Calculations on N substituting for O near the a-Al$_2$O$_3$/a-InGaZnO$_4$ interface (0.6 Å into the amorphous InGaZnO4 from interface 2, at a site bonded to 1 Al + 1 Ga + 1 In) with TASK (remark: one site in one model; includes a wider rearrangement of the stack; not converged with the cell's size; an unsure charge correction; the same calculation in HSE06 missed its lab check) yield a U_eff (q = +2) of -1.81 eV and a U_eff (q = +1) of 1.65 eV.